Q: What does r²SCAN give for Tl$_3$GeO$_6$ in #36?
A: The elastic shear modulus is 29 GPa and the Young's modulus (Y) is 81 GPa.

Q: What does r²SCAN give for Na$_4$Cu$_2$GeSbS$_2$ in #139?
A: The width of the photon-energy interval showing hyperbolic behaviour is 0.98 eV, the C* (CIE L*C*h) is 22, the L* value is 73, the CIELAB a* is 0.00, the b* is 22 and the minimum plasma frequency over polarization directions is 0.87 eV.